Computed values

optB88-vdW predicts that Ti2Cl3I3 [Pm] has a ΔH<sub>f</sub> of -1.7 eV atom⁻¹. PBE+D3(BJ) predicts that Cu substituting for Zn in SnZnTe2 [R3m] (1 in 7) has a ΔE<sub>sub</sub> of 0.8 eV.